With r²SCAN, we obtain for CaAu2Zn4 [P42/mnm] an abs(CQ) for Au of 419 MHz and a highest Au NQR frequency of 210 MHz.
Calculations on TiTaCuAu [P4mm] with r²SCAN yield an abs(CQ) for Cu of 0.409 MHz and a highest Cu NQR frequency of 0.205 MHz.
With r²SCAN, we obtain for MgIrPtB [Amm2] an abs(CQ) for Ir of 286 MHz, a highest Ir NQR frequency of 153 MHz, a Vzz at the Pt nucleus of -15.4 ×10²¹ V/m², a η of the EFG at Pt of 0.05 and a Vzz at the B nucleus of -0.16 ×10²¹ V/m².
Calculations on SrMg3Ir [P4/nmm, tetragonal] with r²SCAN yield an abs(CQ) for Ir of 16.3 MHz and a highest Ir NQR frequency of 8.13 MHz.
Calculations on La6ZnBi2 [P-62m, hexagonal] with r2SCAN+rVV10 yield an abs(CQ) for Bi of 2.48 MHz and a highest Bi NQR frequency of 0.414 MHz.
With r2SCAN+rVV10, we obtain for Cs2PdAuBr6 [I4/mmm, tetragonal] an abs(CQ) for Au of 44.3 MHz and a highest Au NQR frequency of 22.2 MHz.
Calculations on BaHg2F8 [I422, tetragonal] with r²SCAN yield an abs(CQ) for Hg of 212 MHz and a highest Hg NQR frequency of 109 MHz.
Calculations on ScTaPt2 [Amm2, orthorhombic] with r²SCAN yield an abs(CQ) for Ta of 150 MHz and a highest Ta NQR frequency of 29.7 MHz.
Calculations on Ba2AuZn4Al3 [P-4m2] with r²SCAN yield an abs(CQ) for Au of 386 MHz and a highest Au NQR frequency of 193 MHz.
With r²SCAN, we obtain for Mg2IrSi [P6_3/mmc, hexagonal] an abs(CQ) for Ir of 82.9 MHz and a highest Ir NQR frequency of 41.5 MHz.
Calculations on LiLa4AuO8 [Cmmm] with r²SCAN yield an abs(CQ) for Au of 313 MHz and a highest Au NQR frequency of 157 MHz.
With r²SCAN, we obtain for NiAuSn2 [Pmmn, orthorhombic] an abs(CQ) for Au of 332 MHz and a highest Au NQR frequency of 166 MHz.
Calculations on Cs2IrI2Cl4 [I4/mmm] with r2SCAN+rVV10 yield an abs(CQ) for Ir of 356 MHz and a highest Ir NQR frequency of 178 MHz.
With r²SCAN, we obtain for CrNiRhIr [Pmm2, orthorhombic] an abs(CQ) for Ir of 204 MHz and a highest Ir NQR frequency of 103 MHz.
Calculations on double perovskite Sm2MgIrO6 with r²SCAN yield an abs(CQ) for Ir of 582 MHz and a highest Ir NQR frequency of 293 MHz.
Calculations on ScAuSn [P6_3mc, hexagonal] with r²SCAN yield an abs(CQ) for Au of 43.9 MHz and a highest Au NQR frequency of 22.0 MHz.
With r²SCAN, we obtain for La5PdAu2 [Pbam] an abs(CQ) for Au of 385 MHz and a highest Au NQR frequency of 202 MHz.
With r²SCAN, we obtain for Ba2AuIn3Ga4 [P-4m2, tetragonal] an abs(CQ) for Au of 90.5 MHz and a highest Au NQR frequency of 45.3 MHz.
With r²SCAN, we obtain for Cr3CoIr4 [I4/mmm] an abs(CQ) for Ir of 183 MHz and a highest Ir NQR frequency of 91.6 MHz.
Calculations on Ca2Ir2Ge [C2/c, monoclinic] with r²SCAN yield an abs(CQ) for Ir of 505 MHz and a highest Ir NQR frequency of 266 MHz.
Calculations on MnIrO4 [Cmmm, orthorhombic] with r2SCAN+U yield an abs(CQ) for Ir of 399 MHz and a highest Ir NQR frequency of 210 MHz.
Calculations on La2Ir2In [Immm, orthorhombic] with r²SCAN yield an abs(CQ) for Ir of 528 MHz and a highest Ir NQR frequency of 291 MHz.
With r²SCAN, we obtain for ZrAuZn [P6_3/mmc, hexagonal] an abs(CQ) for Au of 370 MHz and a highest Au NQR frequency of 185 MHz.
With r²SCAN, we obtain for ZnPtIrO6 [P-31c, trigonal] an abs(CQ) for Ir of 134 MHz and a highest Ir NQR frequency of 66.9 MHz.